First-principles data

Q: What does r²SCAN+rVV10 give for InMoS<sub>2</sub> (P6<sub>3</sub>/mmc, no. 194)?
A: The 5s-projected local density of states at the Fermi level per eV per indium atom is 0.12, the 5p-projected local density of states at the Fermi level per eV per indium atom is 0.49, the 4d-projected local density of states at the Fermi level per eV per molybdenum atom is 0.56 and the 3p-projected local density of states at the Fermi level per eV per sulfur atom is 0.13.

Task: estimate the r2SCAN result for Ta<sub>2</sub>AlB<sub>6</sub> (P6/mmm, no. 191).
Answer: electron occupation of the 5d subshell per tantalum atom 4.0, tantalum 5d band centre (filled states only, Fermi level at zero) -5.05 eV, electron occupation of the 3p subshell per aluminum atom 1.4, aluminum 3p band centre (filled states only, Fermi level at zero) -9.29 eV, electron occupation of the 2p subshell per boron atom 2.6 and boron 2p band centre (filled states only, Fermi level at zero) -6.76 eV

Task: estimate the r²SCAN+rVV10 result for Hf(SO<sub>4</sub>)<sub>2</sub>·4H<sub>2</sub>O (Fddd, no. 70).
Answer: m<sub>e</sub>* 6.00 mₑ

Task: estimate the r2SCAN result for Y2Rh5Zn2Sn (P4/mbm).
Answer: spectral width of the hyperbolic regime 0.00 eV and average interband dielectric loss factor ε″ over the 800–2500 nm band 30

Q: What does r2SCAN give for Ti<sub>2</sub>Te (I4/mmm, no. 139)?
A: The first-neighbor distance r(Ti–Ti) is 2.88 Å and the shortest Ti–Te bond length is 2.90 Å.

Task: estimate the r2SCAN result for Sr<sub>2</sub>Cu<sub>3</sub>AuAs<sub>4</sub> (P-4m2, no. 115).
Answer: average interband dielectric loss factor ε″ over the 800–2500 nm band 20

Q: What does r2SCAN give for HfCrAl<sub>6</sub> (P4/mmm, no. 123)?
A: The CIELAB lightness L* is 80, the a* (CIELAB colour) is -1, the yellowness (b*) is 2 and the metric chroma C*<sub>ab</sub> is 2.

Task: estimate the r²SCAN+rVV10 result for Cs<sub>3</sub>LaBi<sub>2</sub>O<sub>6</sub> (P-3m1, no. 164).
Answer: volume per atom 23.5 Å^3/atom